With GFN1-xTB (tight binding), we obtain for Nb3TeS5 (space group P31m) (remark: doubtful: it relaxed to a cell whose proportions differ from the given one's by over 8%; without LO-TO splitting) a highest-frequency Γ mode without LO–TO splitting of 393 cm⁻¹.

With PBEsol, we obtain for ordered Mg0.5Zn0.5O (space group #122) ((001) plane strained biaxially by +0.75%) (remark: without LO-TO splitting) a highest-frequency Γ mode without LO–TO splitting of 541 cm⁻¹.

With PBEsol, we obtain for UNi5 (space group F-43m) (+3% biaxial strain in the (111) plane) (remark: without LO-TO splitting) a highest-frequency Γ mode without LO–TO splitting of 398 cm⁻¹.

With MACE-MPA-0 (machine-learned potential), we obtain for SnNb3Te6 (space group #182) (remark: without LO-TO splitting) a highest-frequency Γ mode without LO–TO splitting of 246 cm⁻¹.

With PBEsol, we obtain for AuCs5O2Te (space group #123) (remark: without LO-TO splitting) a highest-frequency Γ mode without LO–TO splitting of 575 cm⁻¹.

With MACE-MPA-0 (machine-learned potential), we obtain for Y5C (space group #166) (remark: without LO-TO splitting) a highest-frequency Γ mode without LO–TO splitting of 329 cm⁻¹.

Calculations on HRhS2 (space group #31) with PET-MAD-S 1.6+D3(BJ) (machine-learned potential) (remark: without LO-TO splitting) yield a highest-frequency Γ mode without LO–TO splitting of 2586 cm⁻¹.

With PET-MAD-S 1.6 (machine-learned potential), we obtain for ZnPb4SeTe4 (space group #160) (remark: without LO-TO splitting) a highest-frequency Γ mode without LO–TO splitting of 143 cm⁻¹.

Calculations on CoMnYGe2 (space group #119) with PET-OMat-S (machine-learned potential) (remark: without LO-TO splitting) yield a highest-frequency Γ mode without LO–TO splitting of 282 cm⁻¹.

Calculations on Ba2Au3P3 (space group Immm) with MACE-MPA-0 (machine-learned potential) (remark: without LO-TO splitting) yield a highest-frequency Γ mode without LO–TO splitting of 272 cm⁻¹.

Calculations on Co7Ti (space group #225) with MEAM (force field) (remark: without LO-TO splitting) yield a highest-frequency Γ mode without LO–TO splitting of 302 cm⁻¹.

Calculations on AuIrLaCa (space group #38) with PET-OMat-S (machine-learned potential) (remark: without LO-TO splitting) yield a highest-frequency Γ mode without LO–TO splitting of 185 cm⁻¹.

With HSE06, we obtain for H8Mn3P2O12 (space group P21/c) (remark: not the ground state; without LO-TO splitting) a highest-frequency Γ mode without LO–TO splitting of 3414 cm⁻¹.

Calculations on Zn2Rh4TiMg (space group #123) with PET-OMAD-S (machine-learned potential) (remark: without LO-TO splitting) yield a highest-frequency Γ mode without LO–TO splitting of 324 cm⁻¹.

Calculations on NiNb5 (space group #123) with PET-OMat-S (machine-learned potential) (remark: without LO-TO splitting) yield a highest-frequency Γ mode without LO–TO splitting of 222 cm⁻¹.

Calculations on Y5Ti3N8 (space group R-3m) with PBEsol (remark: without LO-TO splitting) yield a highest-frequency Γ mode without LO–TO splitting of 667 cm⁻¹.